Simulation summary

subsurface Si interstitial in Al-terminated γ-TiAl(110), indices of the four-atom cell, 1.5 Si atoms/nm², most stable site up to 2.15 Å deep; BEEF-vdW on rescaled rev-vdW-DF2 geometries (remark: the same calculation in rev-vdW-DF2 missed its lab check on pure metals; a whole plane shifted sideways, so it may depend on the slab's size; metastable, as a structure with a displaced host atom lies over 1 eV lower); absorption energy (Si taken from solid Si, negative if exothermic) 2.03 eV